Q: What does r2SCAN+rVV10 give for As₂Te₃(201)/BP(110)?
A: The ideal work of separation (W_sep) is 0.437 J m⁻², the d_min (film–substrate) is 2.27 Å and the interface dipole Δ is -0.853 eV.

Q: What does r2SCAN+rVV10 give for P-3m1 PtSe2(0001) on P4/mmm TiAl(001), fit 3?
A: The ideal work of separation (W_sep) is 3.05 J m⁻², the d_min (film–substrate) is 2.44 Å and the contact potential is 0.222 eV.

Task: estimate the r2SCAN+rVV10 result for Pmn21 Cu2ZnSiS4(010) on P63/mmc InSe(0001).
Answer: ideal work of separation (W_sep) 0.256 J m⁻², d_min (film–substrate) 3.44 Å and interface dipole Δ -0.0236 eV

Q: What does r2SCAN+rVV10 give for Ti₅Si₃(0001)/hexagonal Si₃N₄(0001) (remark: this method failed a lab check: work of separation)?
A: The ideal work of separation (W_sep) is 3.84 J m⁻².

Task: estimate the r2SCAN+rVV10 result for GaSb(110)/K₂Se(110).
Answer: ideal work of separation (W_sep) 0.484 J m⁻², d_min (film–substrate) 2.50 Å and interface dipole Δ 2.15 eV

Task: estimate the r2SCAN+rVV10 result for TiGa₃(101)/Ru(0001).
Answer: ideal work of separation (W_sep) 4.33 J m⁻², d_min (film–substrate) 2.40 Å and contact potential -0.597 eV

Q: What does r2SCAN+rVV10 give for hexagonal BN(0001)/CdZnTe₂(100) [zincblende (110)]?
A: The ideal work of separation (W_sep) is 0.225 J m⁻², the d_min (film–substrate) is 3.60 Å and the interface dipole Δ is -0.193 eV.

Q: What does r2SCAN+rVV10 give for VN(100)/NiSi(111)?
A: The ideal work of separation (W_sep) is 2.13 J m⁻², the d_min (film–substrate) is 1.84 Å and the contact potential is -0.767 eV.

Q: What does r2SCAN+rVV10 give for Ti₄O₅(100)/Cu(111), coincidence cell 4?
A: The ideal work of separation (W_sep) is 2.14 J m⁻², the d_min (film–substrate) is 2.14 Å and the contact potential is -2.40 eV.

Q: What does r2SCAN+rVV10 give for SrNb₂O₆(011)/SrS₂(100)?
A: The ideal work of separation (W_sep) is 0.816 J m⁻², the d_min (film–substrate) is 2.59 Å and the interface dipole Δ is -1.94 eV.

Q: What does r2SCAN+rVV10 give for Nb₂B₃(010)/Te₂O₅(001) (remark: this method failed a lab check: work of separation)?
A: The ideal work of separation (W_sep) is 2.86 J m⁻².

Q: What does r2SCAN+rVV10 give for Al(111)/MgBr₂(0001) (remark: this method failed a lab check: work of separation)?
A: The ideal work of separation (W_sep) is 0.230 J m⁻².

Task: estimate the r2SCAN+rVV10 result for MgB₄(101)/Ge(100).
Answer: ideal work of separation (W_sep) 2.10 J m⁻², d_min (film–substrate) 2.05 Å and interface dipole Δ -1.46 eV

Q: What does r2SCAN+rVV10 give for BAs(100)/YN(100), coincidence cell 2?
A: The ideal work of separation (W_sep) is 2.09 J m⁻², the d_min (film–substrate) is 1.42 Å and the interface dipole Δ is 2.04 eV.

Q: What does r2SCAN+rVV10 give for R-3m LaSb5O12(10-14) on P2/c MgWO4(110)?
A: The ideal work of separation (W_sep) is 1.04 J m⁻², the d_min (film–substrate) is 2.02 Å and the interface dipole Δ is -1.02 eV.

Q: What does r2SCAN+rVV10 give for LuIr₂(111)/hexagonal BN(0001) (remark: this method failed a lab check: work of separation)?
A: The ideal work of separation (W_sep) is 0.599 J m⁻².